Computed values

HSE06 on r2SCAN geometries gives a Ga atom (bonded to 4 O at 1.81 to 1.90 Å) in amorphous oxide with a metal composition of In:Ga:Zn = 1:3:6 (defect-free quenched configuration #7) (remark: such values missed their lab check; a learned potential made the glass; the sign means little, as η is near 1) a ⁷¹Ga NMR quadrupolar coupling parameter C_Q of -12.9 MHz. HSE06 on r2SCAN geometries gives an O atom (bonded to 2 In and 1 Zn; 3.63 Å from the defect) at an O vacancy holding one H (charge -1; as H on metal; the missing O was bonded to 3 In; nearest metals In at 1.7 Å, In at 2.3 Å, In at 2.5 Å, In at 3.0 Å and In at 3.0 Å) in amorphous InZnO_x (In/Zn = 2/1) (remark: such values missed their lab check; a learned potential made the glass; the structure isn't a minimum in HSE06; it may ionize in a larger cell; metals trap two of the electrons, and in HSE06 such forms are almost never as stable as charge +1) a ¹⁷O quadrupolar coupling constant C_Q of 6.10 MHz. hybrid DFT (HSE06) predicts that polar orthorhombic (Pca21) HfO2 with Sr on 6.25% of the cation sites and Mo on 6.25% of the cation sites (stress-free, one quasi-random Hf28Sr2Mo2O64 cell, single domain, axis 1 the long one and 3 along the polarization as counted from fluorite) (remark: not checked against measurements) has a stiffness matrix element C11 of 202 GPa, a stiffness matrix element C22 of 339 GPa, a stiffness matrix element C33 of 352 GPa, a stiffness matrix element C23 of 101 GPa, a stiffness matrix element C13 of 44 GPa and a stiffness matrix element C12 of 66 GPa. ωB97M-V/SMD//B3LYP-D4 gives the intermediate in the aqueous cleavage of the Si-H bond of Si(OSiH3)(SiH3)2-H (a cluster model of silicon's native oxide) by water (helped by NH3) (3 further explicit waters, etchant at 1 mol/L, associative path; at this point: adduct) a Wiberg bond index of the Si–H bond to the leaving group of 0.90, an IAO-derived charge of the silicon center of 0.70 e and an IAO charge q(H) of the leaving atom of -0.17 e.